[RPBE//rev-vdW-DF2] chd (1,3-cyclohexadiene) adsorbed on Rh(100), 1.16 nm² cell, chd: 1,3-cyclohexadiene (remark: not checked against measurements; at best metastable in rev-vdW-DF2; a forced packing, past saturation): mean adsorption energy per adsorbate (negative if bound) (5.2 per nm²) = 1.63 eV